RPBE//rev-vdW-DF2 run on reaction Mo((CH3)3CN)2(N(CH3)2)2* → Mo((CH3)3CN)2(CH3NCH2)(N(CH3)2)* + H* on Mo(321) precovered with 5.4 Al per nm², 1.67 nm² surface supercell finished: ETS − E(gas-phase reactant) = 1.46 eV
RPBE//rev-vdW-DF2 run on reaction Ru(acac)2(CO)2* → Ru(acac)2(CO)* + CO* on Ru(0001) precovered with 3.8 NH per nm², 1.59 nm² cell, acac: acetylacetonate (remark: any barrier to entering the layer is left out) finished: ETS − E(gas-phase reactant) = 1.31 eV
rev-vdW-DF2 run on reaction Rh(C2H4)2(acac)* → Rh(C2H4)2* + acac* on Rh(111) precovered with 23.5 B per nm², 1.57 nm² cell, acac: acetylacetonate (remark: this method missed its lab check on clean surfaces' barriers; the layer has a lower arrangement that the search missed; the surface itself rearranges; the search may have missed a lower arrangement of the layer; DFT didn't follow the whole path) finished: ETS − E(gas-phase reactant) = -1.72 eV, transition-state destabilization relative to the clean surface, both energies referenced to the gas (positive = less stable) = 0.30 eV
rev-vdW-DF2 run on H2O* → OH* + H* step on the (211) facet of Ir precovered with 1.6 hfac per nm², 1.82 nm² cell, hfac: hexafluoroacetylacetonate (remark: this method missed its lab check on clean surfaces' barriers; any barrier to entering the layer is left out) finished: ETS − E(gas-phase reactant) = -0.16 eV